Computed values

When a 2D form of ordered GeSe₀.₅Te₀.₅ (R3m, no. 160) (1 layer thick) is calculated with rev-vdW-DF2, the cleavage energy Ecl is 0.5 J m⁻². We ran MACE-MPA-0+D3(BJ) (machine-learned potential) on a H-for-O substitution (H(O)) in AgNCO (P2₁/m, no. 11) (substituted fraction x = 1/8) (remark: doubtful: it relaxed to a cell whose proportions differ from the given one's by over 8%) and found that its energy of substitution is 0.2 eV. When a neutral Zn-on-La antisite in La2Zn3GaGe4 (P-4m2) (30-atom cell) is calculated with r2SCAN, the avg. 1NN radial relaxation around the defect (+ outward, − inward) is -0.051 Å and the max. displacement of host atoms is 0.369 Å. When SbAs₃N₄O₄ (P1, no. 1) is calculated with PBEsol, the bulk modulus K is 33 GPa. We ran PET-OMat-S (machine-learned potential) on CsAuSe₂S (C2/c, no. 15) (remark: without LO-TO splitting) and found that its highest Γ-point phonon frequency is 329 cm-1. When a Nb-for-Zr substitution (Nb(Zr)) (4-fold site) in Zr₅Ni₄Al (P4/m, no. 83) (substituted fraction x = 1/15) is calculated with AM05 (remark: doubtful: it includes the strain energy of another functional's geometry), the energy of substitution is 0.6 eV. When Lu2S3O (Cm) is calculated with r2SCAN+D4, the volume is 20 Å³ per atom. We ran SG4 on the (110) face of LaCu₂ (I4₁/amd, no. 141) (12.7-Å-thick slab) and found that its DOS within ~0.2 eV of EF is 0.712 states/eV per atom. We ran LAK on Al3In3P2As3Sb (Pmm2) (remark: doubtful: it includes the strain energy of another functional's geometry) and found that its formation energy from the elements is -0.5 eV per atom. We ran HSE06 on the (100) face of In₂AlN₃ (I4̄m2, no. 119) (5.1-Å-thick slab) and found that its valence band maximum below the vacuum level is 5.6 eV. When K₂FeRuS₆ (R3m, no. 160) is calculated with r2SCAN, the volume is 22 Å³ per atom. When a Fe-for-Si substitution (Fe(Si)) in Sn₆SiO₈ (F4̄3m, no. 216) (substituted fraction x = 1/4) is calculated with r2SCAN, the cell length a is 10.36 Å, the mean dopant–neighbour distance over the 4 closest atoms is 1.886 Å and the volume change per atom is 0.145 %. When the (110) face of VHfTaC₃ (I4mm, no. 107) (6.6-Å-thick slab) is calculated with HSE03 (remark: doubtful: it includes the strain energy of another functional's geometry), the surface energy is 1.3 J m⁻². We ran r2SCAN+D3(BJ)-ATM on the (110) face of Ag₉Cu (Pmmm, no. 47) (4.6-Å-thick slab) (remark: doubtful: it includes the strain energy of another functional's geometry) and found that its surface energy is 1.1 J m⁻². When the (110) face of Ni₃AuZn₂ (P4/mmm, no. 123) (5.9-Å-thick slab) is calculated with optPBE-vdW, the DOS within ~0.2 eV of EF is 0.683 states/eV per atom. When the (010) surface of Hf4NbC2N3 (Cm) (4.5 Å film) is calculated with PBEsol, the surface energy is 1.9 J m⁻².